DFT results

formula, symmetry, system, functional, remark, magnetic moment per atom [μ_B/atom]
(110) Ni2AuCu surface, P4mm, 3.8 Å thick film, HSEsol, doubtful, 0.46
(110) Fe3Al5 surface, P4/mmm, 8.3 Å thick film, DFT-PBEsol, -, 0.31
Ni5Cu2, C2/m, -, DFT-PBEsol, -, 0.33
(110) ErCu2In surface, Fm-3m, 4.6 Å thick film, DFT-PBEsol, -, 0.61
(110) W2Co3Pt4 surface, C2/m, 10.3 Å thick film, DFT-PBEsol, -, 0.31
(311) Cu3Au-type MnPt3 surface, -, 5.8 Å thick film, hybrid DFT (HSE06), -, 1.29
ScCrO4, I41/amd, -, DFT-PBEsol, -, 0.16
RhPd4Ni4, -, "thin (100)-oriented layer, film thickness ~8 Å, plane indexed on the ordered lattice", hybrid DFT (HSE06), -, 0.75
Mn2FeB2, P4/mbm, -, BEEF-vdW, -, 0.97
(001) YTiF6 surface, Fm-3m, 12.4 Å thick film, DFT-PBEsol, -, 0.12
(010) MnBiS2Cl surface, Pnma, 7.7 Å thick film, TASK, not the ground state, 1.00
CuFe4Pd2Ni, P4/mmm, -, DFT (r2SCAN), -, 1.65
(100) Co2PtNi surface, I4/mmm, 7.2 Å thick film, DFT-PBEsol, -, 1.19
(010) FeNi5 surface, Cmmm, 10.4 Å thick film, DFT-PBEsol, -, 1.01
cesium hexabromouranate(IV) (Cs2UBr6), Fm-3m, -, TPSSh, -, 0.22
FeIr2Rh, I-4m2, "(100) surface, 7.5 Å film", DFT-PBEsol, -, 0.84